Computed values

P at the Σ19 (116)[1-10] STGB in bcc Mo (A = 0.61 nm² per solute) was studied in r²SCAN (remark: only its sign was checked against measurements), where its change in Griffith work of interfacial separation per solute atom (Rice-Wang, negative if embrittling), solute kept at the site where cleavage finds it equals -0.58 eV and its Δ(2γ_int), solute left at its as-cleaved site equals -0.15 J/m².